formula, symmetry, case, functional, remark, solution enthalpy referenced to the pure solute element [eV]
hexagonal TaB₂, -, dilute Al impurity, r²SCAN, it replaces Ta; with a chemical potential of -1.32 eV for the replaced atom, 0.73
Cu₃Sn, "P6₃/mmc, no. 194", dilute In impurity, r²SCAN, it replaces Sn; with a chemical potential of 0.0 eV for the replaced atom, -0.19